Simulation summary

a free-standing (001) film of 6 cation layers cut from polar orthorhombic (Pca21) HfO2, polar axis c, 1×2 cell, with 2 × (OH⁻ added on the positive face and H⁺ added on the negative face), doped with 1 Ca for Hf and 1 O vacancy per 52 Å² cell, dopants in the outermost cation layer at the polarization's positive face by one-shot HSE06 on r2SCAN+rVV10 orbitals and geometries (remark: not checked against measurements) => solution energy (taking up rock-salt CaO and giving off monoclinic HfO2) -0.650 eV per Ca